Computed values

r²SCAN on r²SCAN+rVV10 geometries run on amorphous SiO2 surface at a coverage of 4.1 OH per nm², C atom (bonded to H and 2 C; one of 4 alike) of intact adsorbed MgCp2, adsorption density 0.69 nm⁻² (remark: one small patch, and a learned potential made the glass; the surface is metastable, as it has a lower form; partly dissociated, with a bond stretched by over 18%) finished: Bader atomic charge q(C) in the electronic ground state = -0.13 e, final-state partial charge on C from Bader analysis, including the charge of the core hole = -1.24 e, adsorbate's uptake of Bader electrons in response to core ionisation (overstates the charge transfer) = 0.10, range of initial-state C 1s core-level shifts among like atoms (max − min) = 0.22 eV